First-principles data

We ran HSE06 hybrid DFT on an O vacancy in the interface region of SiO2 on Si(001), model 3 (4.2 Å into the amorphous SiO2 from interface 1, at a site bonded to 2 Si) (remark: one site in one model; one charge is only metastable; this method missed its lab check) and found that its Et − Ev (+2/+1), Si is -0.62 eV, its CTL (+2/+1) depth below the Si CBM is 1.75 eV, its thermodynamic transition level ε(+2/+1) relative to the valence band maximum of amorphous SiO2 is 3.07 eV, its CTL (+2/+1) depth below the a-SiO2 CBM is 4.41 eV, its Et − Ev (+2/0), Si is -1.70 eV and its CTL (+2/0) depth below the Si CBM is 2.82 eV.
When the ligand transfer F* + TiCl4 → Cl* + TiFCl3, which hands Cl to a top Sc atom (originally bonded to 6 F) on sixfold-coordinated site on ScF3(100) (1.62 nm² cell) is calculated with ωB97M-V//r2SCAN+rVV10 (remark: r2SCAN+rVV10 missed its lab check on barriers; a higher saddle may lie on the way; a lower path may exist; a more strongly bound state lies off this path), the overall barrier including desorption (largest rise from any state to a later one) is 1.53 eV.
We ran r2SCAN+rVV10//rev-vdW-DF2 on PtF6 adsorbed on Si-terminated PtSi(011) (axes b < a < c) precovered with 3.8 N(CH3)2 per nm² (1.58 nm² cell) (remark: the same calculation in rev-vdW-DF2 missed its lab check on clean surfaces; includes a transfer of charge that depends on the cell, and is probably overstated; an adsorbed state may be short-lived; only a state on top of the layer, and a chemisorbed one may have been missed) and found that its energy of adsorption (negative = exothermic) is -4.04 eV.
We ran DD-RSH-CAM on a Re substitutional on Y (Re_Y) in Al3N4Y in No. 8 (an ordered alloy) and found that its shortest Re–N separation, defect charge +1 is 1.89 Å, its Re dopant offset from the lattice site at q = +1 is 0.23 Å, its shortest Re–N separation, defect charge 0 is 1.95 Å, its Re dopant offset from the lattice site at q = 0 is 0.21 Å, its shortest Re–N separation, defect charge -2 is 1.93 Å and its Re dopant offset from the lattice site at q = -2 is 0.51 Å.
When a Rh substitutional on Hf (Rh_Hf) in monoclinic HfO2 in No. 14 (charge +1, spin 1, about C1 symmetry, nucleus: O with 1 Rh at 2.09 Å and 3 Hf at 2.17 to 2.30 Å, 2.09 Å from the atom with the most spin) is calculated with HSE06 hybrid DFT, the a_iso(¹⁷O) is -2.54 MHz, the ¹⁷O dipolar hyperfine coupling T (A∥ = a_iso + 2T) is -2.68 MHz, the ¹⁷O quadrupole coupling constant is -4.40 MHz, the asymmetry of the EFG tensor is 0.27, the spin density integrated over the atom's Voronoi cell is 0.018 electrons and the net s-electron spin within the atom's projector augmented-wave sphere is 0.001 electrons.
When niobium on the silicon sublattice at a threading edge dislocation with b = 1/3⟨11-20⟩ in CSi in No. 186 (4H polytype, Burgers vector 1/3⟨11-20⟩, line along [0001], glide plane (1-100), lowest core structure found, one defect per 10.1 Å of line) is calculated with r2SCAN meta-GGA (remark: not checked against measurements), the charge transition level ε(+1/0) at the dislocation core, relative to the bulk VBM is 0.83 eV, the Fermi level above the bulk VBM at which the defect in the bulk changes between charge states +1 and 0 is 1.78 eV and the Fermi level above the bulk VBM at which the defect in the bulk changes between charge states 0 and -1 is 2.41 eV.
When Cd-doped wurtzite ZnO with Cd on 8.33% of cation sites ((0001) film at -2% biaxial strain, one quasi-random Zn44Cd4O48 cell, uniform polarization reversal through the layered hexagonal structure) is calculated with r2SCAN meta-GGA (remark: the same calculation in r2SCAN+rVV10 missed its lab check; real films switch at far lower fields), the intrinsic Ec from the steepest slope of the path (forward) is 40.9 MV/cm and the intrinsic coercive field for backward switching, from the steepest slope of the energy path is 39.1 MV/cm.
We ran DFT (PBEsol) on lattice diffusion of Ag in Ir (remark: the same calculation in r2SCAN missed its lab check) and found that its Em(Ag_Ir–V_Ir) is 2.72 eV.
We ran r2SCAN with semicore states on an O atom (bonded to 2 In and 1 Ga at 1.80 to 2.17 Å) in amorphous In-Ga oxide (In:Ga = 2:1) (defect-free, quenched sample 7) (remark: such values missed their lab check; a learned potential made the glass) and found that its ¹⁷O QCC (C_Q) is 5.49 MHz.
We ran PBEsol ΔSCF on HSE06 geometries on a Ga atom (bonded to 3 N at 1.85 to 1.87 Å; 2.4 Å from the defect's centre; 1.8 Å into the GaN from the interface at the N face (000-1) of GaN) at an N vacancy (charge +3; 0.9 Å into the GaN from the interface at the N face (000-1) of GaN) in a stack of (0001) GaN capped with Al2O3 (remark: atoms' shifts narrowly missed their lab check; one small model of the interface; the glass has partly ordered; a final state kept from drawing electrons into an empty level) and found that its Ga 2p CLS vs. the same atom with the defect absent is 1.83 eV, its Ga 2p chemical shift due to initial-state effects, relative to the same atom in the defect-free system is 2.02 eV and its final-state (screening) contribution to the Ga 2p binding energy shift relative to the same atom in the defect-free structure is -0.19 eV.
We ran ωB97M-V/SMD//B3LYP-D4 on the first transition state in the aqueous cleavage of the Si-O bond of Si(OSiH3)3-OH (a cluster model of SiO2) by OH⁻ with N(CH3)4⁺ (3 further explicit waters, etchant at 1 mol/L, its parts already together, associative path; at this point: Si-O forms and H transfer) and found that its Wiberg bond index of the Si–O bond to the leaving group is 0.75, its intrinsic atomic orbital (IAO) charge on the Si center is 1.88 e, its IAO charge q(O) of the leaving atom is -0.91 e and its forming-bond Si–O Wiberg index is 0.20.
We ran HSE06-D3(BJ)//r2SCAN+rVV10 on the reaction Si-H* + Ga(NMe2)3 → Si-Ga(NMe2)2* + HNMe2 (ligand exchange on a hydrogen-ended surface) on H-terminated Si(100)-(2×1) with one H per dimer atom (1.18 nm² cell) (remark: its k-points omit Γ, so the gap may be too wide) and found that its computed HOMO–LUMO gap of the thin slab before reaction (including surface states) is 2.12 eV, its pre-reaction HOMO level of the slab relative to E_vac is -5.51 eV, its E_LUMO − E_vac of the slab before reaction is -3.38 eV, its computed E_LUMO − E_HOMO of the thin slab in the TS configuration (surface states counted) is 2.06 eV, its computed energy gap of the reacted thin slab including surface states once any gaseous product has left is 2.13 eV and its energy of the slab's highest occupied state with respect to vacuum after reaction and desorption of any gaseous byproduct is -5.29 eV.
When aqueous [Cr(C3H4N2)2(H2O)4]³⁺ (octahedral, quartet, ligand bound by 2 ring N, protonated at ring N ×2; ligand, in any protonation state: pyrazole) is calculated with B3LYP-D4/C-PCM with 12 explicit outer waters, the ⟨r(Cr–N_ring)⟩ is 2.042 Å, the average chromium–water bond length is 1.990 Å, the number of solute–outer water hydrogen bonds with the solute as donor is 9 and the H-bond count with outer waters (solute as acceptor) is 0.00.
When HCOOH on CH2CHCHCH2/Mo(110) at a precoverage of 1.8 CH2CHCHCH2/nm² (1.12 nm² cell) is calculated with rev-vdW-DF2 (remark: the layer has a lower arrangement that the search missed), the minimum bond length from adsorbed-species oxygen to surface molybdenum is 2.18 Å, the minimum bond length from adsorbed-species carbon to surface molybdenum is 2.21 Å, the largest O-C bond length inside the adsorbate is 1.49 Å, the C-H bond length of the adsorbed species is 1.11 Å and the O-H bond length of the adsorbed species is 0.98 Å.
When the reactant complex of the gas-phase protolysis ScCp2Cl + HCOOH → Sc(HCOO)CpCl + CpH (singlet) is calculated with r2SCAN-D4//ωB97X-D3(BJ) (remark: not checked against measurements), the enthalpy relative to the separated reactants at 298 K is -114.8 kJ/mol.
When decomposition of Al(Me-amd)(CH3)2* to Al(CH3)2* + Me-amd* on the (0001) face of Co (Me-amd: N,N'-dimethylacetamidinate) is calculated with RPBE//rev-vdW-DF2 (remark: this method puts whole depositions too far uphill), the ΔEr (each adsorbed species calculated separately) is 0.20 eV.